DFT results

C2 Hf4 Sb1 Te1 (#187) / rVV10 / density of states within about 0.2 eV of the Fermi energy 0.346 states/eV per atom
BaSr2Mg (P4/mmm) / DFT-LDA / basal-plane resistivity scaling figure of merit (ρ_0λ) 23.64 10⁻¹⁶ Ω m² / out-of-plane (c-axis) ρλ product 30.43 10⁻¹⁶ Ω m²